At the HSE06 level, BaSrSF2 in P3m1 shows a theoretical direct gap Eg^dir of 4.70 eV. According to PBEsol, monoclinic AlGa2InO6 in #12 has a theoretical direct gap Eg^dir of 2.21 eV. According to r2SCANh, monoclinic Al2Cu7O10 in #12 has a theoretical direct gap Eg^dir of 2.02 eV, a theoretical density of 5.62 g/cm3 and an energy above the lowest-energy combination of other phases of 40 meV atom⁻¹. At the r2SCANh level, calcite-type BInO3 shows a theoretical direct gap Eg^dir of 5.06 eV, a theoretical density of 5.54 g/cm3 and an energy above the lowest-energy combination of other phases of -96 meV atom⁻¹.